Calculated properties

Within PET-MAD-S 1.6 (machine-learned potential), Ge2Al2Te5 [P-3m1] (remark: doubtful: it includes the strain energy of another functional's geometry) is found to have a ΔHf of -0.27 eV atom⁻¹.